First-principles data

DFT (LDA) predicts that Cu1 Ni1 Si2 Y1 (I-4m2, tetragonal) has a density of electronic states g(E) within roughly 0.2 eV on either side of the Fermi level of 0.372 states/eV per atom.

DFT (PBEsol) gives MnCoNiTl (F-43m) a density of electronic states g(E) within roughly 0.2 eV on either side of the Fermi level of 0.446 states/eV per atom, an avg. Fermi velocity vF of 4.754 10⁵ m/s, a spin polarization near the Fermi level of 3.49 %, a modulus of rigidity (Hill average) of 54.92 GPa, a Young's modulus (Voigt–Reuss–Hill average) of 147.9 GPa and an elastic tensor component C11 of 196.5 GPa.

r²SCAN+SOC predicts that Al3 Mn1 Rh2 (P4/mmm, tetragonal) (+3% biaxial strain in the (110) plane, other dimensions held) has a density of electronic states g(E) within roughly 0.2 eV on either side of the Fermi level of 0.319 states/eV per atom, a maximum atom-resolved spin moment of 3.254 Bohr magnetons and a maximum absolute site-resolved orbital moment m_orb of 0.002 Bohr magnetons.

DFT (PBEsol) predicts that C2 Ga1 Hf4 Zn1 (P-6m2, hexagonal) has a density of electronic states g(E) within roughly 0.2 eV on either side of the Fermi level of 0.515 states/eV per atom, a modulus of rigidity (Hill average) of 82.28 GPa, a Young's modulus (Voigt–Reuss–Hill average) of 206.5 GPa, an elastic tensor component C11 of 292.3 GPa, an elastic tensor component C12 of 86.19 GPa and an elastic tensor component C13 of 68.59 GPa.

SG4 gives In2 Ir1 Mg4 Pd1 (P-6m2, hexagonal) (on the lattice of Mg4IrNiIn2) a density of electronic states g(E) within roughly 0.2 eV on either side of the Fermi level of 0.487 states/eV per atom.

WC predicts that Ir2PdGe3 (P4/mmm) has a density of electronic states g(E) within roughly 0.2 eV on either side of the Fermi level of 0.740 states/eV per atom.

SCAN+rVV10 predicts that In2 Ni1 Pd1 (P4/mmm, tetragonal) has a density of electronic states g(E) within roughly 0.2 eV on either side of the Fermi level of 0.375 states/eV per atom and an avg. Fermi velocity vF of 8.394 10⁵ m/s.

AM05 predicts that Cu2 Ti3 Zn1 (P4/mmm, tetragonal) has a density of electronic states g(E) within roughly 0.2 eV on either side of the Fermi level of 1.126 states/eV per atom, a spin polarization near the Fermi level of -9.82 % and a maximum atom-resolved spin moment of 0.627 Bohr magnetons.

r²SCAN+rVV10 predicts that Ge1 Ni3 (P63/mmc, hexagonal) (+2.4% uniaxial strain along [1-100]) has a density of electronic states g(E) within roughly 0.2 eV on either side of the Fermi level of 0.636 states/eV per atom, an energy relative to the unstrained structure of 4.678 meV per atom and a uniaxial stress (+ tensile, − compressive) of 5.597 GPa.

DFT (PBEsol) gives Au1 Pd3 W2 (Pmm2, orthorhombic) a density of electronic states g(E) within roughly 0.2 eV on either side of the Fermi level of 0.515 states/eV per atom.

optB88-vdW gives As1 Nb1 Ti1 (P4/nmm, tetragonal) a density of electronic states g(E) within roughly 0.2 eV on either side of the Fermi level of 0.684 states/eV per atom.

hybrid DFT (HSE06) gives V4AlMo3 (Fmmm) a density of electronic states g(E) within roughly 0.2 eV on either side of the Fermi level of 0.475 states/eV per atom, a modulus of rigidity (Hill average) of 89.10 GPa, a Young's modulus (Voigt–Reuss–Hill average) of 236.4 GPa, a Poisson's ratio νH in the Hill approximation of 0.327, a vL (polycrystal) of 6.738 km s⁻¹ and a transverse sound velocity vt of the polycrystalline aggregate of 3.419 km s⁻¹.

DFT (LDA) gives C1 Co3 Mg1 (Pm-3m, cubic) (on the lattice of Co3ZnC) a density of electronic states g(E) within roughly 0.2 eV on either side of the Fermi level of 0.868 states/eV per atom, a spin polarization near the Fermi level of -22.01 % and a maximum atom-resolved spin moment of 0.266 Bohr magnetons.

DFT (PBEsol) gives As1 Au3 Se4 (P-43m, cubic) a density of electronic states g(E) within roughly 0.2 eV on either side of the Fermi level of 0.551 states/eV per atom, a modulus of rigidity (Hill average) of 9.22 GPa, a Young's modulus (Voigt–Reuss–Hill average) of 26.51 GPa, an elastic tensor component C11 of 76.45 GPa, an elastic tensor component C12 of 67.61 GPa and an elastic tensor component C44 of 15.02 GPa.

DFT (LDA) gives Mo3Al5 (Cmmm) a density of electronic states g(E) within roughly 0.2 eV on either side of the Fermi level of 0.666 states/eV per atom.

LAK predicts that CsCl-type CoGa (+2% biaxial strain in the (111) plane) has a density of electronic states g(E) within roughly 0.2 eV on either side of the Fermi level of 0.612 states/eV per atom, an avg. Fermi velocity vF of 2.328 10⁵ m/s, an energy relative to the unstrained structure of 11.06 meV per atom and a mean in-plane normal stress in the tension-positive convention of 6.967 GPa.